{"compound": "Si(100)-(2×1) surface with every surface dimer terminated by one H per atom", "system": "etch step F2(g) → F (on a further Si and a further Si) + F (on a further Si), with the surface's Si-Si parted (the first reaction of F2 near the Si-Ge back bond of (*Ge)2(*SiH)SiH; Ge in place of two of the site's Si neighbours), 1.18 nm^2 surface supercell", "method": "r2SCAN+rVV10", "zero-point correction to the reaction energy (from the separated reactants to the product) [eV]": 0.05}
{"compound": "α-cristobalite SiO2(101) with 4.9 single silanols per nm²", "system": "C atom (in C8H19HfN2; bonded to H, N, C and Hf) of the adsorbed product of the step O-Hf(NEt2)3* → O-Hf(NEt2)(NEtCHMe)* + HNEt2 (earlier: Hf(NEt2)4 binds at O-H and loses NEt2 as HNEt2), coverage 0.61 per nm²", "method": "PBEsol ΔSCF on r2SCAN+rVV10 geometries", "remark": "not checked against measurements; the product may have lower forms", "core-level C 1s binding-energy shift (relative to C bonded to 2 H, N and C in gaseous Hf(NEt2)4) [eV]": -1.68}
{"compound": "Ir(111) with 25% of its top-layer atoms replaced by Cu", "method": "RPBE", "remark": "the added element's arrangement is assumed", "work function [eV]": 5.17}
{"compound": "hydroxylated monoclinic HfO2(-111) slab carrying 2.3 bridging and 2.3 terminal OH groups per square nanometer", "system": "band of the O-H stretch of OH bonded to two Hf (one mode per cell) at the reacting site after the step O-H* + HfCl4 → O-HfCl3* + HCl, supercell cross-section 1.3 nm²", "method": "PBEsol", "remark": "not checked against measurements; the product may have lower forms", "infrared intensity (per cell, field normal to the surface) [km/mol]": 0.3}
{"compound": "ferroelectric lithium tantalate", "system": "hydrogen replacing oxygen", "method": "DD-RSH-CAM", "remark": "this method missed its lab check on levels", "zero phonon line (hole capture at charge 0) [eV]": 5.72, "relaxation energy (hole capture at charge 0) [eV]": 1.11, "mean phonon energy (hole capture at charge 0) [meV]": 93, "lower bound on the Huang Rhys factor (hole capture at charge 0)": 12.0, "classical barrier to nonradiative capture (hole capture at charge 0) [eV]": 4.77, "emission peak if radiative (hole capture at charge 0) [eV]": 4.61}
{"compound": "the gas-phase dissociation SiH(CF3)⁺ → Si(CF3)⁺ (rearranged) + H", "method": "ωB97M-V//ωB97X-D3(BJ)", "remark": "not checked against measurements", "dissociation energy at 0 K [eV]": 0.15}
{"compound": "amorphous InGaZnO4 cooled from the melt at 270 K/ps", "system": "O atom (bonded to 1 In and 2 Zn at 1.87 to 2.05 Å), non-defective cell, melt-quench realization 6", "method": "r²SCAN", "remark": "such values missed their lab check; a learned potential made the glass", "quadrupole coupling C_Q of ¹⁷O [MHz]": 3.83, "field-gradient asymmetry η": 0.39}
{"compound": "ZB gallium(III) arsenide", "system": "lead replacing gallium, q = +1, defect density 1×10²⁰ cm⁻³, without phonon-carrier scattering", "method": "HSE06 (partly with r2SCAN force constants) + T-matrix and Boltzmann transport", "remark": "the same calculation in r2SCAN missed its lab check on dopants that give free carriers; from a small supercell, whose images affect the defect strongly", "mean phonon-defect scattering rate from the mass change alone (0.5 THz) [ns⁻¹]": 0.045, "mean phonon-defect scattering rate from the mass change alone (1 THz) [ns⁻¹]": 1.2, "mean phonon-defect scattering rate from the mass change alone (1.5 THz) [ns⁻¹]": 27, "mean phonon-defect scattering rate from the mass change alone (2 THz) [ns⁻¹]": 69, "mean phonon-defect scattering rate from the mass change alone (3 THz) [ns⁻¹]": 26, "mean phonon-defect scattering rate from the mass change alone (4 THz) [ns⁻¹]": 8.7}
{"compound": "gaseous Rh(hfac)(C2H4)2", "system": "hfac: hexafluoroacetylacetonato", "method": "PBE0-D3(BJ)", "dipole moment [D]": 2.38, "HOMO energy [eV]": -6.69, "computed HOMO-LUMO gap [eV]": 4.06, "zero-point energy [kJ/mol]": 466.1, "standard entropy at 298 K [J/(mol K)]": 573, "harmonic wavenumber of the strongest infrared band [cm-1]": 1239}
{"compound": "CH3N(CH)CH2CN(CH3)CH3 adsorbed on Co(0001)", "method": "rev-vdW-DF2", "shortest bond from adsorbate C to surface Co [Å]": 1.88, "shortest bond from adsorbate H to surface Co [Å]": 1.80, "shortest bond from adsorbate N to surface Co [Å]": 2.05, "C-H bond length within the adsorbate [Å]": 1.17, "longest C-N bond length within the adsorbate [Å]": 1.48, "C-C bond length within the adsorbate [Å]": 1.53}
{"compound": "oxygen vacancy with incorporated nitrogen near the interface between amorphous Al2O3 and the amorphous In3GaZn2O8 beneath it", "system": "5.2 Å into the a-Al2O3 from interface 1", "method": "r²SCAN", "remark": "one site in one model; shallow levels aren't counted", "stable charge with the Fermi level at the VBM of amorphous In3GaZn2O8 [e]": 1, "stable charge with the Fermi level at the CBM of amorphous In3GaZn2O8 [e]": 0.00}
{"compound": "aqueous GeF3-SiH3 + OH⁻ reaction (Ge–Si cleavage, SiGe cluster model)", "system": "extra explicit waters: 3, etchant: 1 M, mechanism: associative", "method": "r2SCAN-D4/SMD//B3LYP-D4", "remark": "this method missed its lab check", "Gibbs energy of the reactant complex relative to the separated reactants (25 °C) [kJ/mol]": 31.4, "Gibbs energy of the intermediate relative to the separated reactants (adduct, 25 °C) [kJ/mol]": -71.9, "Gibbs energy of the second transition state relative to the separated reactants (Ge-O forms, Ge-Si breaks and H transfer, 25 °C) [kJ/mol]": 68.9, "Gibbs energy of the product complex relative to the separated reactants (25 °C) [kJ/mol]": -96.7}
{"compound": "the reaction SiH3SiH2* → SiH3* + SiH2* on Co/Si-terminated CoSi(100)", "method": "rev-vdW-DF2", "remark": "this method missed its lab check; the saddle has no imaginary mode on a rigid slab", "activation barrier from the adsorbed reactant [eV]": 0.36}
{"compound": "bare Ru(0001)", "system": "AlCl3 adsorbed on a full inhibitor layer of butanethiol (bound by BuSH → C4H9S* + ½ H2; 5.7 per nm²), 1.57 nm² cell, gas at 10 Pa", "method": "transition-state theory on rev-vdW-DF2//r2SCAN+rVV10", "remark": "not checked against measurements; with estimated vibrations", "log10 of the equilibrium fractional coverage by the intact molecule, ignoring reactions (250 °C)": -9.6}
{"compound": "wurtzite CoO(0001) with 5.7 bridging OH per nm² (a model of native cobalt oxide)", "system": "reaction O-H* + Hf(NMe2)4 → O-Hf(NMe2)3* + HNMe2 (Hf(NMe2)4 = tetrakis(dimethylamido)hafnium) at a full inhibitor layer of butanethiol (bound by BuSH + OH* → C4H9S* + H2O; 5.7 per nm²), less one molecule per cell,, 1.40 nm² supercell, gas pressure 10 Pa", "method": "transition-state theory on HSE06-D3(BJ)//r2SCAN+rVV10", "remark": "not checked against measurements; from a constrained structure, not a true saddle; the final products' energy is unknown; with estimated vibrations", "log10 of the net rate per site in s⁻¹, ignoring competing reactions (150 °C)": -44.1, "log10 of the net rate per site in s⁻¹, ignoring competing reactions (250 °C)": -36.7, "log10 of the net rate per site in s⁻¹, ignoring competing reactions (350 °C)": -31.6}
{"compound": "a free-standing (001) film of 6 cation layers cut from β (C2/m) Ga2O3", "system": "indexed on a 12.2 × 3.0 × 5.8 Å cell, 2×1 cell, with 1 × (O replaced by 2 F) on each face per 37 Å² cell", "method": "one-shot HSE06 on r2SCAN+rVV10 orbitals and geometries", "remark": "not checked against measurements", "surface energy (mean of both faces, relative to the crystal and free HF and H2O at 0 K) [J/m²]": 0.69, "energy relative to the bulk β (C2/m) phase and free HF and H2O at 0 K [meV per cation]": 134.7, "energy change from the bare film (per O replaced by 2 F, taking up HF and giving off H2O, negative if favorable) [eV]": -1.748, "change in ionisation energy from the bare film (from the bulk band edge, mean of both faces) [eV]": -1.09}
{"compound": "a-SiOCN (11 at.% H, Si40O40N18C10H14 supercell)", "system": "one HF molecule, at one cell's bottleneck, in a ring of 12 Si, 1 C, 5 N and 6 O atoms, centred 2.33 Å from the nearest atom of the undisturbed glass, closest contact H to H 1.78 Å", "method": "r2SCAN on r2SCAN+rVV10 geometries", "remark": "not checked against measurements; the glass is a bond-switching model; for the intact gas, which may also react with the glass; one of the path's saddles is unconfirmed, so the barrier may be too low", "barrier to permeation (highest point of the easiest path through the glass, relative to the free gas) [eV]": -0.07, "barrier to diffusion (highest point of the easiest path through the glass, relative to the lowest site) [eV]": 0.63}
{"compound": "bond scission in Ta(CH3O)3(NH3)* to give Ta(CH3O)2(NH3)* and CH3O* on the N-terminated ε-TaN(10-11) slab", "method": "harmonic transition-state theory on rev-vdW-DF2", "remark": "this method missed its lab check on barriers", "log10 of the forward rate constant in s⁻¹ (200 °C)": 10.1, "log10 of the forward rate constant in s⁻¹ (300 °C)": 11.0, "log10 of the forward rate constant in s⁻¹ (400 °C)": 11.7, "log10 of the backward rate constant in s⁻¹ (300 °C, per site at unit coverages)": 4.5}
{"compound": "amorphous HfO2/amorphous InGa3Zn2O8 heterostructure", "system": "O atom (bonded to 1 Ga at 1.86 Å, 1 Zn at 1.99 Å and 2 In at 2.32 to 2.37 Å; 3.1 Å from the defect's centre; 3.1 Å into the amorphous InGa3Zn2O8 from the interface) at C on O's site with added H (charge +3; 0.7 Å into the amorphous InGa3Zn2O8 from the interface) in a stack", "method": "PBEsol ΔSCF on HSE06 geometries", "remark": "atoms' shifts narrowly missed their lab check; one small model of the interface; includes a wider rearrangement of the stack; atoms move off their sites; a lower structure may be missing", "core-level O 1s binding-energy shift (relative to the same atom without the defect) [eV]": 0.43, "initial-state part of the O 1s shift (relative to the same atom without the defect) [eV]": 0.52, "final-state (screening) part of the O 1s shift (relative to the same atom without the defect) [eV]": -0.09}
{"compound": "SiH3Me adsorbed on hydroxylated α-Al2O3(0001), with 15.3 bridging OH per nm²", "system": "coverage 0.73 × 10¹⁴ cm⁻², molecular state", "method": "r2SCAN+rVV10", "net Bader charge on the adsorbate [e]": 0.01, "vacuum level shift on adsorption [eV]": 0.13}
{"compound": "Si–C bond cleavage by aqueous OH⁻ in the low-k organosilicate cluster model SiF3-CH3", "system": "extra explicit waters: 4, etchant: 1 M, mechanism: associative", "method": "r2SCAN-D4/SMD//B3LYP-D4", "remark": "this method missed its lab check; the change with temperature is unreliable", "log10 of the Eyring rate per bond in s⁻¹ (80 °C, 1 mol/L of etchant)": -5.5}
{"compound": "amorphous InGaO_x (In/Ga = 1/5)", "system": "O atom (bonded to 1 In and 2 Ga at 1.84 to 2.12 Å), non-defective cell, melt-quench realization 1", "method": "r²SCAN", "remark": "such values missed their lab check; a learned potential made the glass", "quadrupole coupling C_Q of ¹⁷O [MHz]": 6.85, "field-gradient asymmetry η": 0.20}
{"compound": "non-crystalline In–Ga–Zn oxide with [In]:[Ga]:[Zn] = 2:1:2", "system": "O atom (bonded to 1 Ga and 3 Zn; 2.48 Å from the defect) at an O vacancy (charge +2; the missing O was bonded to 1 Ga and 3 Zn; nearest metals Ga at 2.1 Å, Zn at 2.2 Å, Zn at 2.3 Å, Zn at 2.7 Å and Zn at 3.2 Å)", "method": "HSE06 on r2SCAN geometries", "remark": "such values missed their lab check; a learned potential made the glass; includes a lasting rearrangement of the glass", "quadrupole coupling C_Q of ¹⁷O [MHz]": -2.75}
{"compound": "gas-phase reaction ZnMe(vinyl) → ZnHMe + C2H2", "method": "r2SCAN-D4//PBE0-D3(BJ)", "remark": "not checked against measurements", "reaction enthalpy at 298 K [kJ/mol]": 171.8}
{"compound": "Mo5Si3", "space_group": "I4/mcm", "system": "Mo on Si's site paired with one Si vacancy", "method": "RPBE", "remark": "not checked against measurements", "binding energy (positive if they attract) (Si vacancy and Mo on Si's site) [eV]": 0.06}
{"compound": "Mo impurity in the coherent twin boundary (Σ3 [1-10](111) symmetric tilt) of FCC Cu", "system": "substitutional at Cu site, 3.01 solute atoms/nm²", "method": "LAK + Landauer transport", "remark": "the same calculation in r2SCAN missed its lab check on pure metals' clean boundaries; the solute hardly binds there; the solute's site lies off the boundary plane; may not be converged", "specific resistance added to the clean boundary's [fΩ m²]": 0.881, "specific resistance [fΩ m²]": 0.907, "mean electron reflection probability [%]": 50.3, "Landauer conductance per area [×10¹⁵ S/m²]": 0.5546}
{"compound": "gas-phase dissociative electron attachment e⁻ + InH3(SMe2) → InH2(SMe2)⁻ + H", "method": "ωB97M-V//ωB97X-D3(BJ)", "remark": "not checked against measurements", "thermochemical threshold energy at 0 K [eV]": 2.05}
{"compound": "lone iridium adatom on suspended monolayer graphene with a subnanometre one-ring pore (six C atoms removed) whose 6 edge atoms are each capped by one fluorine atom", "system": "relaxed adsorbed position, 72 atoms per periodic cell of the sheet", "method": "r2SCAN+rVV10", "work function (on the atom's side) [eV]": 4.20}
{"compound": "aqueous cleavage of the Si-O bond of Si(OH)2-O in the ring Si(OH)2O(SiH2O)3 (a cluster model of SiO2) by water (helped by H3PO4)", "system": "extra explicit waters: 3, etchant: 1 M, mechanism: associative", "method": "r2SCAN-D4/SMD//B3LYP-D4", "remark": "this method missed its lab check", "Gibbs energy of the reactant complex relative to the separated reactants (25 °C) [kJ/mol]": 16.5, "Gibbs energy of the first intermediate relative to the separated reactants (adduct, 25 °C) [kJ/mol]": 84.4, "Gibbs energy of the second intermediate relative to the separated reactants (adduct, 25 °C) [kJ/mol]": 84.0, "Gibbs energy of the third transition state relative to the separated reactants (Si-O breaks, 25 °C) [kJ/mol]": 86.1, "Gibbs energy of the product complex relative to the separated reactants (25 °C) [kJ/mol]": 16.6}
{"compound": "[CdF(OH)(H2O)3] species in an aqueous medium", "system": "trig. bipyramidal, 2S + 1 = 1", "method": "ωB97M-V/SMD//B3LYP-D4 with 12 explicit outer waters", "total intrinsic atomic orbital charge on the outer waters [e]": -0.03}
{"compound": "interstitial C near the interface of SiO2 on the polar faces of 4H-SiC", "system": "0.6 Å into the amorphous SiO2 from interface 2, the C face, (000-1), of 4H-SiC against SiO2, bonded to 1 C + 2 O at charge +2, bonded to 1 C + 1 H + 1 O + 1 Si at charge -2", "method": "TASK", "remark": "one site in one model; a metastable level in HSE06; includes a wider rearrangement of the stack; the same calculation in HSE06 missed its lab check", "transition level above valence band of 4H-SiC (+2/+1) [eV]": 0.13}
{"compound": "the reaction CH3C(CH3)N* → CH3C(CH2)N* + H* on Si-terminated TaSi2(10-12)", "method": "rev-vdW-DF2", "C-H distance in the transition state (breaking bond) [Å]": 1.51, "magnitude of the transition state's imaginary frequency (rigid slab) [cm-1]": 1040, "net Bader charge on the adsorbate in the transition state [e]": -1.32, "zero-point correction to the forward barrier [eV]": -0.19}